## Pd3Ca2Si (space group R-3m), (11-20) plane strained biaxially by +1%
r2SCAN meta-GGA results
strain along the (11-20) plane normal: -0.706 %

## Na2TaNbO6 (space group Imm2)
GGA-PBEsol results
computed smallest direct gap: 2.146 eV

## Ga4B2As3Sb3 (space group P3m1), (0001) biaxial strain, ε∥ = +1.5%, ε⊥ = 0
r2SCAN meta-GGA results
mean NN distance: 2.382 Å
shortest bond length from As to its first coordination sphere: 2.067 Å
maximum distance from As to its first-shell neighbors: 2.446 Å

## Ba2CaWO6 (space group I4/m)
MS-PBEl results
E_f: -2.75 eV/atom

## GaMo2Ta (space group P4/mmm)
GGA-PBEsol results
(ρλ)_avg over directions: 11.14 10⁻¹⁶ Ω m²
ρ0λ within the basal plane: 17.68 10⁻¹⁶ Ω m²
c-axis resistivity scaling figure of merit (ρ0λ): 6.402 10⁻¹⁶ Ω m²
ν_VRH: 0.317
polycrystalline P-wave velocity: 5.432 km s⁻¹
transverse sound velocity vt of the polycrystalline aggregate: 2.810 km s⁻¹

## ordered Hf1.5Ti0.5Rh (space group P4mm)
r2SCAN meta-GGA results
a: 3.203 Å
lattice constant c: 10.39 Å
crystal density: 12.29 g/cm^3
mean NN distance: 2.778 Å
average distance from Ti to its 14 nearest neighbors: 3.003 Å

## Ir2PdPtO8 (space group Immm)
GGA-PBEsol results
E_f: -0.69 eV/atom

## IrPbNaH6 (space group P3m1)
HSE06 hybrid DFT results
computed smallest direct gap: 3.325 eV

## SnSiO4 (space group I-4), at 2.5 GPa
r2SCAN meta-GGA results
frequency of the lowest Γ-point optical mode (negative values denote imaginary frequencies): 137.1 1/cm

## Na2CsSb (space group R3m)
r2SCAN meta-GGA results
V/N: 43.2 Å^3/atom

## β′-Cu4Ti
r2SCAN+rVV10 results
electronic density of states near the Fermi level (within about 0.2 eV): 0.478 states/eV per atom

## ZrAl2O5 (space group Cmcm)
G0W0+BSE results
Eb^exc of the direct-exciton ground state: 1.121 eV
first bright exciton energy EX: 6.240 eV
n(589 nm) with excitonic effects: 1.896